{"formula": "conversion of SiI* + H* to HI* + Si* over PtSi(011) with Si termination (b the shortest axis, c the longest)", "xc": "RPBE//rev-vdW-DF2", "remark": "not checked against measurements", "ΔE of reaction with adsorbates at infinite separation [eV]": 1.68}
{"formula": "H transfer to the surface, AlH2(N(CH3)2)* → AlH(N(CH3)2)* + H*, on Mo(110)", "xc": "rev-vdW-DF2", "remark": "this method puts whole depositions too far uphill; a bond is so stretched that an adsorbate may be little more than its pieces", "ΔE of reaction with adsorbates at infinite separation [eV]": -0.21}
{"formula": "surface reaction SiCl2N(C(CH3)(NCH(CH3)2))(CH(CH3)2)(ads) → SiClN(C(CH3)(NCH(CH3)2))(CH(CH3)2)(ads) + Cl(ads) on CoSi(100) with Co/Si termination", "xc": "r2SCAN+rVV10//rev-vdW-DF2", "remark": "not checked against measurements; the slab's lower magnetic state isn't used", "ΔE of reaction with adsorbates at infinite separation [eV]": 0.03}
{"formula": "Si0.5Ge0.5(100) (2×1) reconstruction with one F on each atom of the dimers", "case": "etch step (*Ge)SiF3 + F2(g) → *GeF + SiF4(g) (F2 breaking the last Si-Ge back bond; once the site has reacted with 2 F2), initial bond lengths at one Si site: Si–F 1.56, 1.59, 1.59 Å, Si–Ge 2.36 Å, cell area 1.22 nm²", "xc": "RPBE//r2SCAN+rVV10", "remark": "not checked against measurements; one random arrangement of the alloy", "reaction energy ΔE = E(separated products) − E(separated reactants) [eV]": -7.01}
{"formula": "Cu2O(100) surface bearing 5.6 bridging OH groups per nm², representing the native oxide of copper", "case": "reaction C4H10O3P* + H2O → BuPO3H2 + OH* at a full inhibitor layer of butylphosphonic acid (bound by BuPO3H2 + OH* → PC4H10O3* + H2O; 5.6 per nm²), 1.43 nm² surface unit cell", "xc": "rev-vdW-DF2//r2SCAN+rVV10", "remark": "r2SCAN+rVV10 missed its lab check on layers' densities and losses", "reaction energy before product desorption, relative to the separated reactants [eV]": 0.90, "net reaction energy with reactants and products at infinite separation [eV]": 0.95, "energy cost of desorbing the volatile by-product [eV]": 0.05}
{"formula": "surface dissociation step Al(CH3)Br2* + * → Al(CH3)Br* + Br* on Al/Sc-terminated Al3Sc(111)", "xc": "optB88-vdW//rev-vdW-DF2", "remark": "this method puts whole depositions too far uphill", "ΔE of reaction with adsorbates at infinite separation [eV]": -0.17}
{"formula": "the reaction Al(N(CH3)2)(EtCp)* → Al(EtCp)* + N(CH3)2* on Al/Co-terminated CoAl(110)", "xc": "optB88-vdW//rev-vdW-DF2", "remark": "this method puts whole depositions too far uphill", "ΔE of reaction with adsorbates at infinite separation [eV]": 0.00}
{"formula": "clean Si(001)-(2×1) under +3.0% biaxial strain", "case": "reaction C (second layer) + Si (top layer) → C (top layer) + Si (second layer) (direct exchange between the top two layers; the two bonded atoms swap places directly, with no adatom or vacancy to help), surface cell area 2.51 nm²", "xc": "r2SCAN+rVV10", "remark": "not checked against measurements; a bare dimer is flat rather than buckled in some state; on this stretched face a flat dimer may be lower; the surface rearranged as it relaxed", "reaction energy, E(products) − E(reactants) [eV]": -0.78}
{"formula": "the reaction CH3CHCH2* → CH2CHCH2* + H* on Al-terminated θ-CuAl2(001)", "xc": "rev-vdW-DF2", "remark": "not checked against measurements", "ΔE of reaction with adsorbates at infinite separation [eV]": 0.24}
{"formula": "bare cubic TaN(100), distorted", "case": "reaction Mo(CO)6 → Mo(CO)5* + CO*, 1.54 nm² cell", "xc": "r2SCAN+rVV10", "remark": "not checked against measurements; a structure isn't fully relaxed; the ideal slab's distortion is peculiar to this cell", "reaction energy before product desorption, relative to the separated reactants [eV]": -3.17}
{"formula": "reaction Al(CH3)2* + CuCl* → Al(CH3)2Cl* + Cu* on Cu(111)", "xc": "rev-vdW-DF2", "remark": "this method puts whole depositions too far uphill", "ΔE of reaction with adsorbates at infinite separation [eV]": -0.18}
{"formula": "AlH(CH3)F* decomposition to AlHF* + CH3* on an Al-terminated γ-TiAl(110) slab", "xc": "optB88-vdW//rev-vdW-DF2", "remark": "this method puts whole depositions too far uphill", "ΔE of reaction with adsorbates at infinite separation [eV]": 0.44}
{"formula": "SiHCl_ads → SiH_ads + Cl_ads on silicon-terminated CoSi2(111)", "xc": "optB88-vdW//rev-vdW-DF2", "remark": "not checked against measurements", "ΔE of reaction with adsorbates at infinite separation [eV]": 0.21}
{"formula": "bare TiC(100)", "case": "reaction H2 → H* + H*, 1.21 nm² cell", "xc": "rev-vdW-DF2//r2SCAN+rVV10", "remark": "not checked against measurements", "reaction energy before product desorption, relative to the separated reactants, with the surface annealed [eV]": -0.80}
{"formula": "SiH(a) → H(a) + Si(a) dissociation step on the Ir(111) facet", "xc": "optB88-vdW//rev-vdW-DF2", "remark": "not checked against measurements", "ΔE of reaction with adsorbates at infinite separation [eV]": 0.03}
{"formula": "organosilicate glass (SiCOH) with one methyl group to three Si (modelled as Si30C10O55H30)", "case": "reaction Si-O + H2O → Si-OH + H-O of one molecule with one Si-O bond, at one 1.6 Å bond picked as typical, with the attacked Si bonded to 4 O, and the leaving O to 2 Si at an angle of 145° to the bond", "xc": "rev-vdW-DF2 on r2SCAN+rVV10 geometries", "remark": "the same calculation in r2SCAN+rVV10 missed its lab check on reaction energies; the glass is a bond-switching model", "ΔE_rxn (vs. free molecule + empty glass, negative = favourable) [eV]": 0.38}